Simulation summary

When an O3≡Si• dangling bond near the SiO2/Si0.5Ge0.5(001) interface, with the Si0.5Ge0.5 pseudomorphically strained to Si (3.6 Å into the amorphous SiO2 from interface 2, total charge 0, reaction: Si-H + H2O → Si-OH + H2) is calculated with RPBE + transition-state theory with a kT/h prefactor (remark: one path at one site in one model; an end point may not be fully relaxed; the products have a lower arrangement; not checked against measurements), the log10 of the reverse-reaction rate per second with zero-point vibrational energy correction, 125 °C is -10.2 and the log10 of the reverse-reaction rate per second with zero-point vibrational energy correction, 400 °C is -0.5.
We ran r²SCAN+rVV10 on a gain peak (mostly the antisymmetric C-H stretch of CH3 bonded to N) in the infrared difference spectrum (after less before, reacting groups only, field normal to the surface, 20 cm-1 line width) of the step O-SiMe3* + Sn(NMe2)4 → O-Sn(NMe2)3* + SiMe3(NMe2) (earlier: SiMe3(NMe2) binds at O-H and loses NMe2 as HNMe2) on (101)-oriented alpha-cristobalite SiO2 with 4.9 Q3 Si-OH surface sites per nm² (1.6 nm² surface cell) (remark: such values missed their lab check in r2SCAN+rVV10; the product may have lower forms) and found that its harmonic vibrational frequency is 3026 1/cm.